| Crystal | Space group | Functional | Cell volume per atom [Å^3/atom] |
|---|---|---|---|
| hexagonal Mn4ZnC2As | No. 187 | r2SCAN meta-GGA | 11.3 |
| LiTa3Rh4Sb4 | I-42m | r2SCAN meta-GGA | 19.4 |
| tetragonal Ta4FeGe | No. 124 | r2SCAN meta-GGA | 16.3 |
| rhombohedral Li3Tl3MgCl8 | No. 166 | r2SCAN+rVV10 | 23.9 |
| orthorhombic RbCuAmS3 | No. 63 | r2SCAN+rVV10 | 24.4 |
| Y2Zn3Ga5 | Ibam | r2SCAN meta-GGA | 18.1 |
| Hf2NiSi3 | Fmmm | r2SCAN meta-GGA | 15.4 |
| Zr2NiRh | Amm2 | r2SCAN meta-GGA | 17.4 |
| rhombohedral C12H18MoN6O3 | No. 148 | r2SCAN+rVV10 | 8.8 |
| hexagonal Ce2Ni12P7 | No. 174 | r2SCAN meta-GGA | 12.5 |
| Co3Si | Fm-3m | r2SCAN meta-GGA | 10.6 |
| tetragonal SrRh2GaGe | No. 129 | r2SCAN meta-GGA | 18.7 |
| tetragonal Ba4In2Se2S5 | No. 127 | r2SCAN+rVV10 | 28.5 |
| FrSrAt3 | Cmcm | r2SCAN+rVV10 | 50.7 |
| rhombohedral LaNi2Cu | No. 160 | r2SCAN meta-GGA | 17.5 |
| tetragonal ZrHg2In | No. 123 | r2SCAN meta-GGA | 21.4 |